First-principles data

We ran r2SCAN+rVV10 on Na3I2Br in I4/mmm and found that its electron density-of-states effective mass is 0.30 mₑ, its effective density of states at the conduction band edge at room temperature is 4.2e+18 cm⁻³, its gap to the next-higher conduction band is 1.34 eV, its effective mass of a hole (m*h) is 1.7 mₑ, its m*_DOS,h is 4.4 mₑ and its effective density of states in the valence band at room temperature is 2.3e+20 cm⁻³.